Simulation summary

formula	case	functional	result
NbS4Sn	point defect Al(Sn) in a sheet, 25% Al-doped	GGA-PBEsol	separation of the outermost nuclei along the surface normal 3.032 Å; average distance from the dopant site to its 6 nearest neighbors 2.433 Å; ΔA_atom/A_atom -2.093 %
I2Mg	point defect Mg(I)⁰ in a sheet, 36-atom supercell	GGA-PBEsol	separation of the outermost nuclei along the surface normal 4.317 Å; mean outward relaxation of the nearest neighbours around the defect -0.122 Å; largest host-atom relaxation distance 0.254 Å